crystal; case; method; remark; initial-state O 1s binding-energy shift (relative to its element's mean in the defect-free film) [eV]; initial-state O 1s binding-energy shift (relative to the same atom without the defect) [eV]
amorphous InGaZnO4 cooled from the melt at 270 K/ps; "O atom (bonded to 3 Ga and 1 Zn; to 2 Ga and 1 Zn without the defect; 2.50 Å from the defect) at an O vacancy holding two H (charge 0; as two H on metals; the missing O was bonded to 2 In and 2 Ga; nearest metals Ga at 1.8 Å, In at 2.1 Å, Ga at 2.4 Å, In at 2.5 Å and In at 3.6 Å)"; r2SCAN; "not checked against measurements; a learned potential made the glass; with the core hole its sign may differ"; 0.47; -0.09